hexagonal Li2NiSi3 in P63/mmc
functional: r2SCAN meta-GGA
⟨V_Bader⟩(Li): 3.4 Å³
⟨V_Bader⟩(Ni): 15.7 Å³
⟨V_Bader⟩(Si): 19.0 Å³

rhombohedral NiPSe3 in R-3
functional: r2SCAN+rVV10
⟨V_Bader⟩(Ni): 11.6 Å³
⟨V_Bader⟩(P): 15.0 Å³
⟨V_Bader⟩(Se): 26.8 Å³

Ru2AgZn9 in P4/mmm
functional: r2SCAN meta-GGA
⟨V_Bader⟩(Ru): 17.3 Å³
⟨V_Bader⟩(Ag): 17.6 Å³
⟨V_Bader⟩(Zn): 12.7 Å³

La5PdIn2 in Pbam
functional: r2SCAN meta-GGA
⟨V_Bader⟩(La): 28.0 Å³
⟨V_Bader⟩(Pd): 34.2 Å³
⟨V_Bader⟩(In): 40.9 Å³

Y2W2Si2C in C2/m
functional: r2SCAN meta-GGA
⟨V_Bader⟩(Y): 14.9 Å³
⟨V_Bader⟩(W): 18.5 Å³
⟨V_Bader⟩(Si): 20.9 Å³
⟨V_Bader⟩(C): 14.5 Å³

orthorhombic La2CoNiSi4 in Amm2
functional: r2SCAN meta-GGA
⟨V_Bader⟩(La): 20.5 Å³
⟨V_Bader⟩(Co): 14.6 Å³
⟨V_Bader⟩(Ni): 14.8 Å³
⟨V_Bader⟩(Si): 18.3 Å³

NdFe4P12 in Im-3
functional: r2SCAN meta-GGA
⟨V_Bader⟩(Nd): 16.6 Å³
⟨V_Bader⟩(Fe): 10.1 Å³
⟨V_Bader⟩(P): 14.9 Å³

monoclinic Y2MgF8 in C2/m
functional: r2SCAN meta-GGA
⟨V_Bader⟩(Y): 11.9 Å³
⟨V_Bader⟩(Mg): 4.4 Å³
⟨V_Bader⟩(F): 14.2 Å³